First-principles data

HSE06 hybrid DFT predicts that InAlCr2Se6 (No. 8) (ferromagnetic (001) planes stacked antiferromagnetically) (remark: doubtful: it includes the strain energy of another functional's geometry) has an energy referenced to the state obtained from a ferromagnetic (FM) initial guess of 2.29 meV per Cr atom. HSEsol predicts that HfCrF6 (No. 139) (spin-unpolarized) (remark: doubtful: it includes the strain energy of another functional's geometry) has an energy referenced to the state obtained from a ferromagnetic (FM) initial guess of 3163 meV per Cr atom. r2SCAN meta-GGA predicts that PtCrF6 (No. 2) (ferromagnetic (010) planes stacked antiferromagnetically) (remark: doubtful: it includes the strain energy of another functional's geometry) has an energy referenced to the state obtained from a ferromagnetic (FM) initial guess of -1.86 meV per Cr atom. GAM gives NbCrSrBaO6 (No. 216) (spin-unpolarized) an energy referenced to the state obtained from a ferromagnetic (FM) initial guess of 1790 meV per Cr atom. HSE06 hybrid DFT gives Pd8Cr (No. 139) (spin-unpolarized) (remark: doubtful: it includes the strain energy of another functional's geometry) an energy referenced to the state obtained from a ferromagnetic (FM) initial guess of 2316 meV per Cr atom. MS1 predicts that Cr3Sr2As2O2 (No. 139) (spin-unpolarized) (remark: doubtful: it includes the strain energy of another functional's geometry) has an energy referenced to the state obtained from a ferromagnetic (FM) initial guess of 833.1 meV per Cr atom. GGA-PBEsol gives CrMgRbCsH6 (No. 156) (spin-unpolarized) an energy referenced to the state obtained from a ferromagnetic (FM) initial guess of 893.7 meV per Cr atom. DFT-LDA predicts that CrZr2Hf2N5 (No. 71) (spin-unpolarized) (remark: doubtful: it includes the strain energy of another functional's geometry) has an energy referenced to the state obtained from a ferromagnetic (FM) initial guess of 293.5 meV per Cr atom. r2SCAN meta-GGA gives Cr4ZrSe8 (P-3m1) (no spin) (remark: doubtful: it includes the strain energy of another functional's geometry) an energy referenced to the state obtained from a ferromagnetic (FM) initial guess of 1621 meV per Cr atom. BEEF-vdW gives CrW2Te4Se2 (No. 156) (spin-unpolarized) (remark: doubtful: it includes the strain energy of another functional's geometry) an energy referenced to the state obtained from a ferromagnetic (FM) initial guess of 199.1 meV per Cr atom. HSE03 predicts that RaCrS2 (P4/nmm) (spins alternating (110) planes) (remark: doubtful: it includes the strain energy of another functional's geometry) has an energy referenced to the state obtained from a ferromagnetic (FM) initial guess of 23.11 meV per Cr atom. r2SCAN meta-GGA gives CrLiCs2H6 (No. 164) (spin-unpolarized) an energy referenced to the state obtained from a ferromagnetic (FM) initial guess of 2887 meV per Cr atom. MS1 gives CrHf2Si2 (No. 12) (spin-unpolarized) (remark: doubtful: it includes the strain energy of another functional's geometry) an energy referenced to the state obtained from a ferromagnetic (FM) initial guess of 159.7 meV per Cr atom. r2SCAN meta-GGA predicts that NbZr2CrN4 (No. 119) (ferromagnetic (101) planes stacked antiferromagnetically) (remark: doubtful: it includes the strain energy of another functional's geometry) has an energy referenced to the state obtained from a ferromagnetic (FM) initial guess of 76.01 meV per Cr atom. DFT-LDA gives Pt5CrP (No. 123) (ferromagnetic (001) planes stacked antiferromagnetically) (remark: doubtful: it includes the strain energy of another functional's geometry) an energy referenced to the state obtained from a ferromagnetic (FM) initial guess of 41.29 meV per Cr atom. optB86b-vdW predicts that Cr2Sr2O5 (No. 47) (ferromagnetic (001) planes stacked antiferromagnetically) (remark: doubtful: it includes the strain energy of another functional's geometry) has an energy referenced to the state obtained from a ferromagnetic (FM) initial guess of -77.18 meV per Cr atom.